Simulation summary

| compound | space group | case | theory | remark | result |
|---|---|---|---|---|---|
| Bi2MnS4 | C2/m | neutral bismuth-site vacancy (V_Bi) (7-fold site), 28-atom cell | PBEsol+DMFT | not the ground state | max. long-lived d moment (PM state) 4.750 μ_B; largest instantaneous d-shell moment m_inst 4.776 μ_B |
| C4Ta2WZr | - | slab cut parallel to the (11-20) plane, about 8 Å thick, with Nb for the outermost Ta | PBEsol+DMFT | - | max. long-lived d moment (PM state) 0.141 μ_B; largest instantaneous d-shell moment m_inst 1.683 μ_B; quasiparticle mass enhancement 1/Z 1.027 |
| Cu2MgMnS4(100) surface | I-42m | 8.0 Å film | PBEsol+DMFT | - | max. long-lived d moment (PM state) 4.299 μ_B; largest instantaneous d-shell moment m_inst 4.357 μ_B |
| FeGe3Mn5 | P6_3/mcm | neutral iron-site vacancy (V_Fe), 36-atom cell | PBEsol+DMFT | - | max. long-lived d moment (PM state) 3.076 μ_B; largest instantaneous d-shell moment m_inst 3.353 μ_B |
| V4Fe5Ga | P4/mmm | (101) surface, 8.4 Å film | PBEsol+DMFT | - | max. long-lived d moment (PM state) 2.268 μ_B; largest instantaneous d-shell moment m_inst 2.620 μ_B |
| Co5Fe7Pd2 | P4/mmm | - | PBEsol+DMFT | - | max. long-lived d moment (PM state) 2.536 μ_B; largest instantaneous d-shell moment m_inst 2.765 μ_B |
| cubic BaFeO3 | Pm-3m | Ga substituting for Fe, 1 in 7 | PBEsol+DMFT | - | max. long-lived d moment (PM state) 3.671 μ_B; largest instantaneous d-shell moment m_inst 3.834 μ_B |
| AlTaTi | P6_3/mmc | - | PBEsol+DMFT | - | max. long-lived d moment (PM state) 0.043 μ_B; largest instantaneous d-shell moment m_inst 1.633 μ_B; quasiparticle mass enhancement 1/Z 1.075 |
| TaCo8 | I4/mmm | neutral Co vacancy (next to 10 Co and 2 Ta), 27-atom cell | PBEsol+DMFT | - | max. long-lived d moment (PM state) 0.733 μ_B; largest instantaneous d-shell moment m_inst 1.605 μ_B |
| C2Fe5V | P2_1 | - | PBEsol+DMFT | - | max. long-lived d moment (PM state) 1.012 μ_B; largest instantaneous d-shell moment m_inst 2.042 μ_B; quasiparticle mass enhancement 1/Z 2.138 |
| CaFeSbO5 | C2/c | Ni substituting for Fe, 1 in 4 | PBEsol+DMFT | - | max. long-lived d moment (PM state) 4.653 μ_B; largest instantaneous d-shell moment m_inst 4.685 μ_B |
| Al3CoNiPt | P4/mmm | lithium incorporated on the nickel sublattice (Li_Ni), 1 in 8 | PBEsol+DMFT | - | max. long-lived d moment (PM state) 0.215 μ_B; largest instantaneous d-shell moment m_inst 1.327 μ_B |
| CaF6Mn | Fm-3m | - | PBEsol+DMFT | - | max. long-lived d moment (PM state) 2.950 μ_B; largest instantaneous d-shell moment m_inst 3.099 μ_B |
| GaGeMn | P4/nmm | hafnium incorporated on the manganese sublattice (Hf_Mn), 1 in 8 | PBEsol+DMFT | - | max. long-lived d moment (PM state) 2.582 μ_B; largest instantaneous d-shell moment m_inst 3.005 μ_B |
| CCr2Zn(11-20) surface | R-3m | 4.2 Å film | PBEsol+DMFT | - | max. long-lived d moment (PM state) 3.502 μ_B; largest instantaneous d-shell moment m_inst 3.729 μ_B |
| Ni4PdRu | P4/mmm | - | PBEsol+DMFT | - | max. long-lived d moment (PM state) 0.372 μ_B; largest instantaneous d-shell moment m_inst 1.603 μ_B; quasiparticle mass enhancement 1/Z 2.043 |
| Ba2O6RuTa | Fm-3m | - | PBEsol+DMFT | - | max. long-lived d moment (PM state) 0.878 μ_B; largest instantaneous d-shell moment m_inst 1.375 μ_B |
| Mg2InRu3Co6C3 | C2/m | - | PBEsol+DMFT | - | max. long-lived d moment (PM state) 0.523 μ_B; largest instantaneous d-shell moment m_inst 1.483 μ_B; quasiparticle mass enhancement 1/Z 1.922 |
| As2MnNiSr | I-4m2 | chromium incorporated on the manganese sublattice (Cr_Mn), 1 in 5 | PBEsol+DMFT | - | max. long-lived d moment (PM state) 3.045 μ_B; largest instantaneous d-shell moment m_inst 3.335 μ_B |
| Fe5Sb4 | I4/m | - | PBEsol+DMFT | - | max. long-lived d moment (PM state) 1.699 μ_B; largest instantaneous d-shell moment m_inst 2.261 μ_B |
| NbS2Se2Sn | P-3m1 | vanadium incorporated on the tin sublattice, 1 in 4 | PBEsol+DMFT | - | max. long-lived d moment (PM state) 1.992 μ_B; largest instantaneous d-shell moment m_inst 2.373 μ_B |
| Mo3S4Te4W | Pmm2 | neutral tellurium-site vacancy (V_Te) (next to 2 Mo and 1 W), 24-atom cell | PBEsol+DMFT | - | max. long-lived d moment (PM state) 0.120 μ_B; largest instantaneous d-shell moment m_inst 1.794 μ_B |
| Cr4S8Sn(001) surface | F-43m | 10.0 Å film | PBEsol+DMFT | - | max. long-lived d moment (PM state) 3.095 μ_B; largest instantaneous d-shell moment m_inst 3.331 μ_B |
| Ag6Pt5 | - | slab cut parallel to the (100) plane, about 9 Å thick ({211} on the underlying cubic axes), with Ni for the outermost Pt | PBEsol+DMFT | - | max. long-lived d moment (PM state) 0.945 μ_B; largest instantaneous d-shell moment m_inst 1.034 μ_B |
| Ta3Nb2 | I4/mmm | - | PBEsol+DMFT | - | max. long-lived d moment (PM state) 0.140 μ_B; largest instantaneous d-shell moment m_inst 1.736 μ_B |
| T′-lanthanum cuprate | - | - | PBEsol+DMFT | - | max. long-lived d moment (PM state) 0.166 μ_B; largest instantaneous d-shell moment m_inst 0.743 μ_B |
| Pt3S3Se5V | Cm | - | PBEsol+DMFT | - | max. long-lived d moment (PM state) 1.329 μ_B; largest instantaneous d-shell moment m_inst 2.131 μ_B |
| gold | Im-3m | substitutional cobalt dopant (Co_Au), 1 in 32 | PBEsol+DMFT | - | max. long-lived d moment (PM state) 1.869 μ_B; largest instantaneous d-shell moment m_inst 1.970 μ_B |
| ScMnCo2C | P2/m | - | PBEsol+DMFT | - | max. long-lived d moment (PM state) 1.264 μ_B; largest instantaneous d-shell moment m_inst 2.189 μ_B |
| cubic dititanium carbide | - | - | PBEsol+DMFT | - | max. long-lived d moment (PM state) 0.065 μ_B; largest instantaneous d-shell moment m_inst 1.566 μ_B |
| 1T-vanadium disulfide | P-3m1 | - | PBEsol+DMFT | - | max. long-lived d moment (PM state) 0.449 μ_B; largest instantaneous d-shell moment m_inst 1.841 μ_B |
| MnRh2Ti | P4/mmm | copper incorporated on the manganese sublattice (Cu_Mn), 1 in 8 | PBEsol+DMFT | - | max. long-lived d moment (PM state) 4.047 μ_B; largest instantaneous d-shell moment m_inst 4.134 μ_B |